Simulation summary

compound; space group; case; theory; remark; result
Co₅Pd₂(100) slab; #12; film 8.4 angstroms in thickness; GGA-PBEsol; -; work function 4.8 eV
K₂LiAlP₂; #72; -; HSEsol; -; mean electron mass 0.52 electron masses
Ba5Ge2Bi; Fmmm; -; r²SCAN; -; "lattice constant a 12.56 Å; lattice constant b 12.57 Å; lattice constant c 16.29 Å"
Sc₃CoIn₃Ge₂(101̄0) slab; #189; film 18.2 angstroms in thickness; optPBE-vdW; -; work function 3.9 eV
HfTi₂Se₆; #162; freestanding sheet, 1-layer; r²SCAN+D3(BJ); -; ionization potential 5.5 eV
K2LiScCl6; I4/m; (100) surface, 10.3 Å film; HISS; doubtful: it includes the strain energy of another functional's geometry; surface energy 0.3 J/m²
Ti₂CGe; #166; neutral carbon interstitial, 28 atoms per supercell; GGA-PBEsol; -; density of states within about 0.4 eV of the Fermi level 0.504 states/eV per atom
CaIrSn3; I4mm; (100) surface, 7.1 Å film; MVS; doubtful: the cells may differ in a second way, such as a distortion that only some of them made, so their differences needn't come from the stated change; density of states within about 0.2 eV of the Fermi level 0.465 states/eV per atom
Ti4O5; I4/m; -; r²SCAN+D3(BJ); -; density of states within about 0.4 eV of the Fermi level 0.493 states/eV per atom
Co14AgRh; Cm; -; GGA-PBEsol; -; "mean distance from Rh to its 12 nearest neighbours 2.530 Å; mean distance from Ag to its 12 nearest neighbours 2.539 Å"
TaRu2In; P4/mmm; Zn substituting for In, 1 in 8; r²SCAN; -; "lattice constant a 3.172 Å; lattice constant c 6.325 Å; mean distance from the doped site to its 14 nearest neighbours 2.933 Å; change in volume per atom -1.116 %"
Ba2AgB2O6; C2/m; C substituting for B, 1 in 6; MACE-MPA-0 (machine-learned potential); -; substitution energy 1.5 eV
Pb₄O₂SBr₂(010) slab; #12; film 4.1 angstroms in thickness; GGA-PBEsol; -; theoretical smallest direct gap 2.148 eV
TiRu2Ge; -; (110) film, about 8 Å thick, with Sn for the outermost Ge; WC; -; density of states within about 0.2 eV of the Fermi level 0.585 states/eV per atom
LaGa₂Si₂; #164; -; GGA-PBEsol; without LO-TO splitting; top optical phonon 313 cm⁻¹
Rh₅NiAl₆; #71; -; r²SCAN; doubtful: it includes the strain energy of another functional's geometry; energy of formation -1.1 eV per atom
Ca₆FeN₅; #193; neutral iron on the calcium site, 24 atoms per supercell; HSE; -; "net spin moment of the cell 10 μB; largest spin moment on one atom 3.448 μB"
FePtPdNi₅; #123; -; PBEsol+DMFT; -; "largest lasting moment of a d shell in the paramagnet 2.593 μB; largest instantaneous moment of a d shell 2.794 μB"
ScHfPd₆; #123; -; mBEEF; -; density of states within about 0.4 eV of the Fermi level 0.450 states/eV per atom
Rb₂NaTiF₆; #225; sulfur-on-fluorine substitution, site fraction 1/24; r²SCAN+D3(BJ); -; "spin polarisation near the Fermi level 42.28 %; net spin moment of the cell 2.881 μB; largest spin moment on one atom 0.757 μB"
YMn₂Ge₂; #139; neutral yttrium vacancy, 25 atoms per supercell; DFT-LDA; -; "density of states within about 0.4 eV of the Fermi level 0.900 states/eV per atom; spin polarisation near the Fermi level -17.87 %; net spin moment of the cell 30.49 μB; largest spin moment on one atom 3.350 μB"
ordered BaAg₂Sn₀.₅Ge₁.₅; #38; -; GGA-PBEsol; -; "longitudinal speed of sound in a polycrystal 3.835 km/s; transverse speed of sound in a polycrystal 2.108 km/s; elastic Debye temperature 245.7 K"
SrAg₆F₈; #148; hydrogen-on-fluorine substitution (7-fold site), site fraction 1/16; HSE; -; "theoretical widest gap near the Fermi level 2.789 eV; theoretical gap between filled and empty levels 2.789 eV"
CuGe₃As₄(010) slab; #31; film 13.3 angstroms in thickness; r²SCAN; -; "mean distance to the nearest neighbour 2.391 Å; distance between the film's outermost nuclei 11.49 Å; shortest distance between two atoms 2.334 Å"